{"compound": "HgBaSe2", "space_group": "Pmc2_1, no. 26", "method": "r2SCAN+rVV10 and r2SCAN", "frequency ω of the strongest infrared-active mode [1/cm]": 120, "highest infrared intensity among the vibrational modes [km/mol]": 167, "sum of infrared (IR) band intensities [km/mol]": 668, "highest polar LO phonon frequency [1/cm]": 245}
{"compound": "PrGaO3", "space_group": "Pnma", "method": "r²SCAN", "frequency ω of the strongest infrared-active mode [1/cm]": 272, "highest infrared intensity among the vibrational modes [km/mol]": 540, "sum of infrared (IR) band intensities [km/mol]": 4231, "highest polar LO phonon frequency [1/cm]": 653}
{"compound": "Be2(BO3)(OH)", "space_group": "Pbca", "method": "r²SCAN", "frequency ω of the strongest infrared-active mode [1/cm]": 764, "highest infrared intensity among the vibrational modes [km/mol]": 1033, "sum of infrared (IR) band intensities [km/mol]": 6586, "highest polar LO phonon frequency [1/cm]": 3600}
{"compound": "BiK2F5", "space_group": "Pnma, no. 62", "method": "r²SCAN", "frequency ω of the strongest infrared-active mode [1/cm]": 170, "highest infrared intensity among the vibrational modes [km/mol]": 399, "sum of infrared (IR) band intensities [km/mol]": 1907, "highest polar LO phonon frequency [1/cm]": 442}
{"compound": "AlTaO4", "space_group": "Pbcn", "method": "r²SCAN", "frequency ω of the strongest infrared-active mode [1/cm]": 437, "highest infrared intensity among the vibrational modes [km/mol]": 1106, "sum of infrared (IR) band intensities [km/mol]": 8193, "highest polar LO phonon frequency [1/cm]": 867}
{"compound": "ZnCu2SiTe2S2", "space_group": "C2, no. 5", "method": "r²SCAN", "frequency ω of the strongest infrared-active mode [1/cm]": 458, "highest infrared intensity among the vibrational modes [km/mol]": 529, "sum of infrared (IR) band intensities [km/mol]": 1942, "highest polar LO phonon frequency [1/cm]": 477}
{"compound": "weberite-type CrMgAg2F7", "space_group": "Imma, no. 74", "method": "r2SCAN+U and HSE06", "frequency ω of the strongest infrared-active mode [1/cm]": 488, "highest infrared intensity among the vibrational modes [km/mol]": 457, "sum of infrared (IR) band intensities [km/mol]": 2820, "highest polar LO phonon frequency [1/cm]": 632}
{"compound": "ZrBaO3", "space_group": "Imma, no. 74", "method": "r²SCAN", "frequency ω of the strongest infrared-active mode [1/cm]": 198, "highest infrared intensity among the vibrational modes [km/mol]": 1120, "sum of infrared (IR) band intensities [km/mol]": 6862, "highest polar LO phonon frequency [1/cm]": 691}
{"compound": "Mg2AsO4F", "space_group": "Cc, no. 9", "method": "r²SCAN", "frequency ω of the strongest infrared-active mode [1/cm]": 826, "highest infrared intensity among the vibrational modes [km/mol]": 294, "sum of infrared (IR) band intensities [km/mol]": 3819, "highest polar LO phonon frequency [1/cm]": 933}
{"compound": "PtGeS", "space_group": "Pca2_1, no. 29", "method": "r²SCAN", "frequency ω of the strongest infrared-active mode [1/cm]": 224, "highest infrared intensity among the vibrational modes [km/mol]": 154, "sum of infrared (IR) band intensities [km/mol]": 753, "highest polar LO phonon frequency [1/cm]": 364}
{"compound": "SiP", "space_group": "C2/m, no. 12", "method": "r2SCAN+rVV10 and r2SCAN", "frequency ω of the strongest infrared-active mode [1/cm]": 470, "highest infrared intensity among the vibrational modes [km/mol]": 192, "sum of infrared (IR) band intensities [km/mol]": 389, "highest polar LO phonon frequency [1/cm]": 547}
{"compound": "Rb3LuP2O8", "space_group": "P-3m1, no. 164", "method": "r²SCAN", "frequency ω of the strongest infrared-active mode [1/cm]": 974, "highest infrared intensity among the vibrational modes [km/mol]": 5028, "sum of infrared (IR) band intensities [km/mol]": 9177, "highest polar LO phonon frequency [1/cm]": 1162}
{"compound": "AlBa3F9", "space_group": "Pnma, no. 62", "method": "r²SCAN", "frequency ω of the strongest infrared-active mode [1/cm]": 592, "highest infrared intensity among the vibrational modes [km/mol]": 461, "sum of infrared (IR) band intensities [km/mol]": 3355, "highest polar LO phonon frequency [1/cm]": 658}
{"compound": "AlHg2CuS4", "space_group": "I-4, no. 82", "method": "r²SCAN", "frequency ω of the strongest infrared-active mode [1/cm]": 412, "highest infrared intensity among the vibrational modes [km/mol]": 1104, "sum of infrared (IR) band intensities [km/mol]": 2862, "highest polar LO phonon frequency [1/cm]": 448}
{"compound": "InMg2AgS4", "space_group": "I-42m, no. 121", "method": "r²SCAN", "frequency ω of the strongest infrared-active mode [1/cm]": 344, "highest infrared intensity among the vibrational modes [km/mol]": 758, "sum of infrared (IR) band intensities [km/mol]": 2525, "highest polar LO phonon frequency [1/cm]": 391}
{"compound": "CuBiO2", "space_group": "Immm, no. 71", "method": "r²SCAN", "frequency ω of the strongest infrared-active mode [1/cm]": 270, "highest infrared intensity among the vibrational modes [km/mol]": 904, "sum of infrared (IR) band intensities [km/mol]": 2465, "highest polar LO phonon frequency [1/cm]": 692}
{"compound": "ZnInAlTe4", "space_group": "I-4", "method": "r2SCAN+rVV10 and r2SCAN", "frequency ω of the strongest infrared-active mode [1/cm]": 316, "highest infrared intensity among the vibrational modes [km/mol]": 442, "sum of infrared (IR) band intensities [km/mol]": 1356, "highest polar LO phonon frequency [1/cm]": 327}
{"compound": "Sr2MnTiO6", "space_group": "Fm-3m", "method": "r2SCAN+U and HSE06", "frequency ω of the strongest infrared-active mode [1/cm]": 236, "highest infrared intensity among the vibrational modes [km/mol]": 12874, "sum of infrared (IR) band intensities [km/mol]": 19722, "highest polar LO phonon frequency [1/cm]": 791}
{"compound": "TiZr2Ba3O9", "space_group": "P-3m1, no. 164", "method": "r²SCAN", "frequency ω of the strongest infrared-active mode [1/cm]": 123, "highest infrared intensity among the vibrational modes [km/mol]": 5735, "sum of infrared (IR) band intensities [km/mol]": 23932, "highest polar LO phonon frequency [1/cm]": 786}
{"compound": "brownmillerite-type GaMnSr2O5", "method": "r2SCAN+U and HSE06", "frequency ω of the strongest infrared-active mode [1/cm]": 554, "highest infrared intensity among the vibrational modes [km/mol]": 1188, "sum of infrared (IR) band intensities [km/mol]": 7467, "highest polar LO phonon frequency [1/cm]": 735}
{"compound": "Co3Ca2O8", "space_group": "P-1, no. 2", "method": "r2SCAN+U and HSE06", "frequency ω of the strongest infrared-active mode [1/cm]": 527, "highest infrared intensity among the vibrational modes [km/mol]": 2370, "sum of infrared (IR) band intensities [km/mol]": 9580, "highest polar LO phonon frequency [1/cm]": 745}
{"compound": "In3ScY2Se6", "space_group": "C2/m, no. 12", "method": "r2SCAN+rVV10 and r2SCAN", "frequency ω of the strongest infrared-active mode [1/cm]": 159, "highest infrared intensity among the vibrational modes [km/mol]": 947, "sum of infrared (IR) band intensities [km/mol]": 4689, "highest polar LO phonon frequency [1/cm]": 256}
{"compound": "CuEr3GeS7", "space_group": "P6_3, no. 173", "method": "r²SCAN", "frequency ω of the strongest infrared-active mode [1/cm]": 239, "highest infrared intensity among the vibrational modes [km/mol]": 1542, "sum of infrared (IR) band intensities [km/mol]": 4330, "highest polar LO phonon frequency [1/cm]": 433}
{"compound": "V2OF5", "space_group": "P1, no. 1", "method": "r2SCAN+U and HSE06", "frequency ω of the strongest infrared-active mode [1/cm]": 534, "highest infrared intensity among the vibrational modes [km/mol]": 1273, "sum of infrared (IR) band intensities [km/mol]": 4499, "highest polar LO phonon frequency [1/cm]": 866}